PBEsol on HSE06 geometries predicts that B on C's site next to Mg on C's site in C in Fd-3m (charge +1, spin 1, about C3v symmetry, nucleus: C with 4 C at 1.53 to 1.54 Å, 3.74 Å from the atom with the most spin, mean of 6 alike) has an isotropic ¹³C hyperfine coupling a of 2.06 MHz, an axial ¹³C hyperfine coupling b (A∥ = a + 2b) of 0.80 MHz and a net spin on the atom (in its Voronoi cell) of 0.010 electrons.
r²SCAN on HSE06 geometries predicts that Sc on Si's site in 4H-SiC in P63mc (4H polytype, charge 0, spin 1/2, on the quasi-cubic site of Si, about Cs symmetry, nucleus: C with 3 Si at 1.83 to 1.84 Å and 1 Sc at 2.11 Å, 3.57 Å from the atom with the most spin, mean of 2 alike) (remark: in a test radical the isotropic part was over 25% off the all-electron value) has an isotropic ¹³C hyperfine coupling a of 4.53 MHz and an axial ¹³C hyperfine coupling b (A∥ = a + 2b) of 4.75 MHz.